1. hafnon (HfSiO4), V(O)-B(Si) pair, charge 0, spin 1/2, about Cs symmetry, nucleus: Si with 4 O at 1.62 to 1.63 Å, 3.6 Å from the atom with the most spin: DD-PBE0 on HSE06 geometries (remark: the isotropic part lacks core polarization) Si-29 contact hyperfine constant -11.9 MHz, ²⁹Si anisotropic hyperfine parameter b (with A∥ = a + 2b) -0.69 MHz